With DFT-PBEsol, we obtain for CdSr2O3 [C2/c, no. 15] a vt (polycrystal) of 2.959 km/s and a Debye temperature (elastic) of 394.7 K.

With DFT-PBEsol, we obtain for Np2Pd2In [P4/mbm, no. 127] (remark: not the ground state) a vt (polycrystal) of 1.437 km/s and a Debye temperature (elastic) of 174.6 K.

Calculations on ordered Ta0.5Nb0.5C [C2/m, no. 12] (ordered variant in C2/m) with PET-OMAD-S (machine-learned potential) yield a vt (polycrystal) of 3.609 km/s and a Debye temperature (elastic) of 538.8 K.

Calculations on B3NP2 [P3m1, no. 156] with DFT (r2SCAN) yield a vt (polycrystal) of 7.090 km/s and a Debye temperature (elastic) of 1089 K.